Calculated properties

PBEsol + SOC run on orthorhombic HfNZr2 (Cmc2_1) finished: Δ_SC = 0.028 meV, London penetration depth λ_L = 87 nm, coherence length ξ = 1400 nm, phonon-enhanced Sommerfeld coefficient = 9.5 mJ/(K² mol of formula units), total density of states at E_F (spin up + spin down) = 0.74 per eV per atom, plasma frequency ω_p = 2.6 eV
PBEsol + SOC run on cubic BIr3Sc (Pm-3m) finished: Δ_SC = 0.023 meV, London penetration depth λ_L = 57 nm, coherence length ξ = 3000 nm, phonon-enhanced Sommerfeld coefficient = 7.0 mJ/(K² mol of formula units), total density of states at E_F (spin up + spin down) = 0.44 per eV per atom, plasma frequency ω_p = 4.0 eV
PBEsol + SOC run on NaCl-type CdTe finished: Δ_SC = 0.73 meV, relative variation of the superconducting energy gap Δ = 81 %, London penetration depth λ_L = 67 nm, coherence length ξ = 77 nm, phonon-enhanced Sommerfeld coefficient = 5.8 mJ/(K² mol of formula units), total density of states at E_F (spin up + spin down) = 0.61 per eV per atom
DFT-r2SCAN run on hexagonal LaZn5 (P6/mmm) finished: Δ_SC = 0.18 meV, relative variation of the superconducting energy gap Δ = 82 %, London penetration depth λ_L = 57 nm, coherence length ξ = 450 nm, phonon-enhanced Sommerfeld coefficient = 7.9 mJ/(K² mol of formula units), total density of states at E_F (spin up + spin down) = 0.36 per eV per atom
DFT-r2SCAN run on CaNi4As3 (P4/mmm) finished: Δ_SC = 0.23 meV, relative variation of the superconducting energy gap Δ = 60 %, London penetration depth λ_L = 55 nm, coherence length ξ = 240 nm, phonon-enhanced Sommerfeld coefficient = 21 mJ/(K² mol of formula units), total density of states at E_F (spin up + spin down) = 0.71 per eV per atom
PBEsol + SOC run on Zr5AlSn3 (P63/mcm) finished: Δ_SC = 0.065 meV, London penetration depth λ_L = 87 nm, coherence length ξ = 660 nm, phonon-enhanced Sommerfeld coefficient = 21 mJ/(K² mol of formula units), total density of states at E_F (spin up + spin down) = 0.68 per eV per atom, plasma frequency ω_p = 2.7 eV
PBEsol + SOC run on tetragonal PtSi3Sr (I4mm) finished: Δ_SC = 0.087 meV, London penetration depth λ_L = 53 nm, coherence length ξ = 1100 nm, phonon-enhanced Sommerfeld coefficient = 5.1 mJ/(K² mol of formula units), total density of states at E_F (spin up + spin down) = 0.30 per eV per atom, plasma frequency ω_p = 4.5 eV
PBEsol + SOC run on cubic Hg3Zr (Pm-3m) finished: Δ_SC = 0.13 meV, London penetration depth λ_L = 60 nm, coherence length ξ = 440 nm, phonon-enhanced Sommerfeld coefficient = 12 mJ/(K² mol of formula units), total density of states at E_F (spin up + spin down) = 0.80 per eV per atom, plasma frequency ω_p = 4.1 eV
PBEsol + SOC run on ScRhSb (F-43m) finished: Δ_SC = 0.079 meV, London penetration depth λ_L = 56 nm, coherence length ξ = 720 nm, phonon-enhanced Sommerfeld coefficient = 9.3 mJ/(K² mol of formula units), total density of states at E_F (spin up + spin down) = 0.92 per eV per atom, plasma frequency ω_p = 4.2 eV
DFT-r2SCAN run on hexagonal GaRhTh (P-62m) finished: Δ_SC = 0.084 meV, London penetration depth λ_L = 71 nm, coherence length ξ = 670 nm, phonon-enhanced Sommerfeld coefficient = 5.9 mJ/(K² mol of formula units), total density of states at E_F (spin up + spin down) = 0.57 per eV per atom, plasma frequency ω_p = 3.3 eV
PBEsol + SOC run on hexagonal AlHfPt (P-62m) finished: Δ_SC = 0.29 meV, relative variation of the superconducting energy gap Δ = 76 %, London penetration depth λ_L = 86 nm, coherence length ξ = 140 nm, phonon-enhanced Sommerfeld coefficient = 6.3 mJ/(K² mol of formula units), total density of states at E_F (spin up + spin down) = 0.54 per eV per atom
DFT-r2SCAN run on hexagonal Al9FeMg3Si5 (P-62m) finished: Δ_SC = 0.11 meV, London penetration depth λ_L = 78 nm, coherence length ξ = 660 nm, phonon-enhanced Sommerfeld coefficient = 14 mJ/(K² mol of formula units), total density of states at E_F (spin up + spin down) = 0.23 per eV per atom, plasma frequency ω_p = 3.1 eV